Calculated properties

HfZrNbN3 in P3m1, No. 156
functional: SevenNet-0 (machine-learned potential)
volume per atom: 11.7 Å³ per atom

Zr2S2SeTe in Pm, sheet, 2 layers
functional: WC
remark: doubtful
near-Fermi-level density of states (DOS, window half-width ≈ 0.2 eV): 0.140 states/eV per atom

HfTiO4 in I-4m2, (100) surface, 7.8 Å film
functional: GGA-PBEsol
ionization potential: 6.91 eV

o-hafnia in Pca21, No. 29, (100) facet, 10.4 Å film
functional: GGA-PBEsol
electron affinity (EA): 3.08 eV
observed: HfO2 (phase not stated): electron affinity 2.7 eV

hafnium ditelluride in P-3m1, No. 164, isolated sheet, 2 layers
functional: PBE+D3(BJ)
near-Fermi-level density of states (DOS, window half-width ≈ 0.2 eV): 0.279 states/eV per atom

BaSi, (100) film, about 8 Å thick, with Sr for the outermost Ba
functional: GGA-PBE
calculated bandgap: 0.00 eV

cesium hafnium chloride in Fm-3m, No. 225, (111) facet, 11.9 Å film
functional: GGA-PBEsol
electron affinity (EA): 2.64 eV

KLaSiS4 in P21/m, No. 11, substitutional chlorine on the sulfur site (site 3 of 3), 12.5% Cl
functional: SCAN
total magnetic moment per cell: 1 μB
maximum site-projected spin moment: 0.191 μB